{"formula": "amorphous InGaZnO4", "case": "Ga atom (with a share of the trapped electrons; neighbours O at 1.89, 1.90 and 1.91 Å; nearest metal Zn at 2.56 Å; 1.7 Å from the defect) at an O vacancy (charge 0; the missing O was bonded to 1 In, 1 Ga and 1 Zn; nearest metals Ga at 1.7 Å, Zn at 1.8 Å, In at 2.4 Å, Zn at 3.2 Å and In at 3.4 Å)", "xc": "r2SCAN", "remark": "such values missed their lab check; a learned potential made the glass; the sign means little, as η is near 1", "quadrupole interaction constant C_Q of the ⁷¹Ga nucleus [MHz]": 17.2, "EFG asymmetry parameter η": 0.84}
{"formula": "amorphous SiO2 with 4.1 OH per nm²", "case": "reaction [C5H13O2Si]* + Mo(PhEt)2 → [C5H13O2Si]Mo(PhEt)* + PhEt (Mo(PhEt)2 = bis(ethylbenzene)molybdenum) at a full inhibitor layer of trimethoxy(propyl)silane (bound by Si(nPr)(OMe)3 + H* → SiC5H13O2* + CH4O; 2.8 per nm²), 1.45 nm² cell", "xc": "rev-vdW-DF2//r2SCAN+rVV10", "remark": "not checked against measurements; one patch of a glass that a learned potential made; the slab has a lower form", "reaction energy from the separated reactants to the separated products [eV]": 1.94}